DFT results

r2SCAN+rVV10 gives the reaction Ge2H6(g) → Ge2H5* + H* (dissociative adsorption) at the two atoms of one dimer (bare Ge and bare Ge) on otherwise H-terminated Ge(001)-(2×1) (2.56 nm² cell) (remark: not checked against measurements) an E<sub>ads</sub> of the unreacted molecule (negative = bound) of -0.54 eV and a reaction energy relative to the separated reactants of -2.02 eV.